compound & symmetry & theory & result \\
\hline
V$_2$Rh$_9$Pd & P4/mmm & r²SCAN & nearest neighbours (V–Rh) 2.60 Å; nearest neighbours (Rh–Rh) 2.64 Å; nearest neighbours (Rh–Pd) 2.68 Å \\
K$_2$PtH$_6$ & Fm$\bar{3}$m & r2SCAN shifted to the HSE06 gap & refractive index at long wavelengths 1.73; electronic permittivity 3.00; refractive index at 589 nm 1.77; Abbe number 27; onset of direct absorption at 1 per μm 5.17 eV; calculated onset above band gap 0.13 eV \\
AlRuF$_6$ & R$\bar{3}$ & r²SCAN & bulk over shear modulus 1.06; longitudinal sound speed 4.94 km/s; transverse sound speed 3.19 km/s; mean sound speed 3.50 km/s; Debye temperature 463 K; minimum lattice thermal conductivity 1.2 W/(m K) \\
InRuO$_4$ & P2/c & r²SCAN & formation energy -1.4 eV/atom \\